{"compound": "gaseous Rh(SiH3)(CO)3⁻", "system": "doublet, anion of: tricarbonyl(silyl)rhodium", "method": "ωB97X-D3(BJ)", "zero-point energy [eV]": 1.310}
{"compound": "freestanding rutile-type SnO2 (P42/mnm) nanosheet with (101) faces and a thickness of 6 cation layers", "system": "with 1 × (O replaced by 2 F) on each face per 27 Å² cell", "method": "r2SCAN+rVV10", "remark": "not checked against measurements", "mean bond length of F bound to 1 cation (at the surface) [Å]": 1.91, "mean Bader charge of F bound to 1 cation (at the surface) [e]": -0.70, "mean bond length of F bound to 2 cations (at the surface) [Å]": 2.06, "mean Bader charge of F bound to 2 cations (at the surface) [e]": -0.74, "mean bond length of O bound to 2 cations (at the surface) [Å]": 1.97, "mean Bader charge of O bound to 2 cations (at the surface) [e]": -1.19}